{"compound": "alpha-PbO2-type MnF2", "system": "T = 300 K", "method": "r²SCAN+U", "median free path ℓ of the phonons that carry heat [nm]": 12, "median v_g (heat carriers) [km s⁻¹]": 2.3, "median relaxation time τ of the heat carriers [ps]": 4.6}
{"compound": "Gd2IrO6", "space_group": "P212121, orthorhombic", "system": "T = 600 K", "method": "r2SCAN meta-GGA", "median free path ℓ of the phonons that carry heat [nm]": 30, "median v_g (heat carriers) [km s⁻¹]": 2.4, "median relaxation time τ of the heat carriers [ps]": 11}
{"compound": "BaSrAuAs", "space_group": "F-43m, cubic", "system": "T = 300 K", "method": "r²SCAN+rVV10", "median free path ℓ of the phonons that carry heat [nm]": 3.9, "median v_g (heat carriers) [km s⁻¹]": 1.5, "median relaxation time τ of the heat carriers [ps]": 2.9}
{"compound": "Pr2TiO5", "space_group": "Pnma, orthorhombic", "system": "T = 300 K", "method": "r2SCAN meta-GGA", "median free path ℓ of the phonons that carry heat [nm]": 38, "median v_g (heat carriers) [km s⁻¹]": 2.9, "median relaxation time τ of the heat carriers [ps]": 12}